DFT results

rhombohedral CaFe2HfO6 [R32, rhombohedral], under 1.5 GPa
functional: DFT-PBEsol
density of states within about 0.2 eV of the Fermi level: 0.498 states/eV per atom
spin polarisation near the Fermi level: -63.12 %
largest spin moment on one atom: 2.488 μB

TiVP2 [Imm2], +2.4% biaxial strain in the (010) plane, other dimensions held
functional: DFT-PBEsol
remark: doubtful: the smearing may have much effect on the result
density of states within about 0.2 eV of the Fermi level: 0.999 states/eV per atom
mean Fermi velocity: 1.711 10⁵ m/s
largest spin moment on one atom: 0.000 μB

cubic ScAl2 [Fd-3m, cubic], same cell size and shape as ScCo2
functional: DFT-PBEsol
density of states within about 0.2 eV of the Fermi level: 0.586 states/eV per atom
shear modulus (Hill average): 162.1 GPa
Young's modulus (Hill average): 406.8 GPa
elastic constant C11: 501.4 GPa
elastic constant C12: 163.6 GPa
elastic constant C44: 157.8 GPa

Au2AgIn2 [P3m1], +4.5% biaxial strain in the (0001) plane, other dimensions held
functional: r2SCAN+D3(BJ)
remark: doubtful
density of states within about 0.2 eV of the Fermi level: 0.343 states/eV per atom

monoclinic AlBNSb [Cm, monoclinic]
functional: DFT (r2SCAN)
density of states within about 0.2 eV of the Fermi level: 0.204 states/eV per atom

orthorhombic Pb3GeSn2 [Imm2, orthorhombic]
functional: DFT-PBEsol
density of states within about 0.2 eV of the Fermi level: 0.227 states/eV per atom

PdCoGe4 [R-3m], at 10 GPa
functional: rVV10
density of states within about 0.2 eV of the Fermi level: 0.373 states/eV per atom

cubic BiSi3 [Im-3m, cubic]
functional: WC
density of states within about 0.2 eV of the Fermi level: 0.543 states/eV per atom